LiBiO₂(OH)₂ (3 1 0) surface (C2/c) by r2SCAN+rVV10 -> surface energy 0.5 J/m2
Ba₆Ca₂HgSe₃O₁₈ (1 1 0) surface (Immm) by r2SCAN meta-GGA -> surface energy 0.9 J/m2
GaTh₂N₂ (1 1 2) surface (P4/nmm) by DFT-LDA -> surface energy 1.3 J/m2
VP₂O₇ (0 1 1) surface (P1̄) by r2SCAN meta-GGA -> surface energy 0.8 J/m2
SrCaRu₂Al₂B (0 0 1) surface (I4mm) by r2SCAN meta-GGA -> surface energy 0.4 J/m2
CsMoTcO₇ (3 0 1) surface (Pnnm) by r2SCAN+U+rVV10 -> surface energy 0.4 J/m2
Cs₃As (112̄2) surface (P6₃cm) by r2SCAN+rVV10 (remark: may be polar) -> surface energy 0.3 J/m2
CaPa₂CO₄ (101̄1) surface (R3̄m) by r2SCAN meta-GGA -> surface energy 0.8 J/m2
MgAuCd (3 3 1) surface (F4̄3m) by DFT (PBEsol) -> surface energy 0.8 J/m2
Co₃Sn₇ (1 1 1) surface (Im3̄m), no spin by r2SCAN meta-GGA -> surface energy 0.6 J/m2
Cu3Si2AsSe4 (Cm), (010) surface by r2SCAN meta-GGA -> surface energy 0.3 J/m2
LaAlN₂ (101̄0) surface (P3₁21) by r2SCAN+rVV10 -> surface energy 2.0 J/m2